compound; symmetry; method; formation energy [eV per atom]
Ga2AlAsTe2S; Cm; r²SCAN; -0.58